CH₃N(C)CH₂CNCH₂ adsorbed on the Co(0001) surface
functional: rev-vdW-DF2
nearest surface Co distance from adsorbate C: 1.81 angstrom
nearest surface Co distance from adsorbate N: 1.88 angstrom
maximum C-N bond length within the adsorbate: 1.46 angstrom
intramolecular C–C bond length of the adsorbed species: 1.51 angstrom

isolated F⁰–Bi⁰ atom pair, lowest electronic state found, relative to the separate atoms
functional: scalar-relativistic Hartree-Fock
remark: not checked against measurements; lacks spin-orbit coupling, which matters here
interatomic potential at 1.5 Å: 5.298 eV
interatomic potential at 1.6 Å: 1.839 eV
interatomic potential at 1.8 Å: -1.228 eV

gaseous N,N'-di-tert-butylacetamidine (HtBu-amd), C atom (bonded to 3 H and C; C-C 1.53 Å; the highest in binding energy of 3 such), isolated molecule
functional: PBEsol ΔSCF on r²SCAN+rVV10 geometries
C 1s photoelectron peak position on a vacuum-referenced binding-energy scale calibrated with one experimental line: 290.44 eV
XPS chemical shift of C 1s vs. C bonded to 4 H in CH₄(g): -0.40 eV

near-interface Si dangling bond with two Si and one Ge back-bonds at SiO₂ on Si-strained Si₀.₇₅Ge₀.₂₅(110), 0.8 Å into the Si0.75Ge0.25 from interface 2, total charge 0, reaction: Si• + H2 → Si-H + H
functional: RPBE
remark: one path at one site in one model; the released atom ends up bonded, not free; the same calculation in HSE06 missed its lab check
forward reaction barrier: 0.87 eV
reverse barrier: 0.26 eV
energy of the final state relative to the initial state: 0.61 eV